Simulation summary

| crystal | space group | observed | method | remark | result |
|---|---|---|---|---|---|
| wurtzite CdS | - | hole mass 0.8 m_e (density-of-states) | r2SCAN meta-GGA | - | maximum eigenvalue of the hole effective-mass tensor 1.46 m₀; energy separation between the highest and second-highest valence bands at the VBM k-point 0.00 eV; minimum VB1–VB2 splitting over states near the VBM 0.00 eV; energy separation between the VBM and the opposite-spin valence band edge 0.00 eV |
| AlScCO | #186 | - | r2SCAN meta-GGA | - | maximum eigenvalue of the hole effective-mass tensor 3.86 m₀; energy separation between the highest and second-highest valence bands at the VBM k-point 0.00 eV; minimum VB1–VB2 splitting over states near the VBM 0.00 eV; energy separation between the VBM and the opposite-spin valence band edge 0.00 eV |
| ZnMgS2 | #122 | - | r²SCAN+rVV10 | - | maximum eigenvalue of the hole effective-mass tensor 1.14 m₀; energy separation between the highest and second-highest valence bands at the VBM k-point 0.01 eV; minimum VB1–VB2 splitting over states near the VBM 0.00 eV; energy separation between the VBM and the opposite-spin valence band edge 0.00 eV |
| orthorhombic In2Ba2O5 | - | - | r2SCAN meta-GGA | or more | maximum eigenvalue of the hole effective-mass tensor 50 m₀ |